Formula	Case	Theory	Remark	Result
gaseous IrO2I	name: iododioxoiridium	CCSD(T)//ωB97X-D3(BJ)	not checked against measurements	vertical ionization energy 9.61 eV; adiabatic IP 9.63 eV; AEA 2.42 eV
gaseous SiCl(NH2)3	name: triaminochlorosilane	PBE0-D3(BJ)//ωB97X-D3(BJ)	not checked against measurements	vertical ionization energy 9.21 eV; adiabatic IP 8.72 eV
gaseous Zn(NH2)2	name: diamidozinc	r²SCAN-D4//ωB97X-D3(BJ)	not checked against measurements	vertical ionization energy 8.63 eV; adiabatic IP 8.15 eV
gaseous HfCl(NH2)3	name: triamidochlorohafnium	B2GP-PLYP-D3(BJ)//ωB97X-D3(BJ)	not checked against measurements	vertical ionization energy 9.46 eV; adiabatic IP 8.74 eV
gaseous SiN	name: silicon mononitride	r²SCAN-D4//ωB97X-D3(BJ)	not checked against measurements	vertical ionization energy 10.30 eV; electron affinity (vertical) 2.80 eV; VDE of the anion 2.77 eV
gaseous SiMe3(vinyl)	name: vinyltrimethylsilane	PBE0-D3(BJ)//ωB97X-D3(BJ)	not checked against measurements	vertical ionization energy 9.43 eV; adiabatic IP 8.90 eV
gaseous ReF3	name: rhenium trifluoride	PBE0-D3(BJ)//ωB97X-D3(BJ)	not checked against measurements	vertical ionization energy 8.93 eV; adiabatic IP 8.81 eV; electron affinity (vertical) 0.88 eV; AEA 1.83 eV; VDE of the anion 2.11 eV
gaseous AuMe(CO)	name: carbonyl(methyl)gold	r²SCAN-D4//ωB97X-D3(BJ)	not checked against measurements	vertical ionization energy 9.60 eV; adiabatic IP 9.37 eV; AEA 0.25 eV; VDE of the anion 0.94 eV